First-principles data

Task: estimate the r2SCAN molecular dynamics result for the recoil ejection of Si from the surface of F-terminated Si(111) (one F per surface Si atom) (one trajectory following a 13.01 eV push of Si directly away from the surface along its normal, 4 Si-Si bonds holding it, 2.36 Å beneath the uppermost atom, 1.15 nm² cell at 0 K).
Answer: restoring force on the silicon atom at t = 54.51 fs 2.06 eV/Å, restoring force on the silicon atom at t = 66.34 fs 1.75 eV/Å, restoring force on the silicon atom at t = 84.5 fs 1.37 eV/Å and restoring force on the silicon atom at t = 110.65 fs 0.63 eV/Å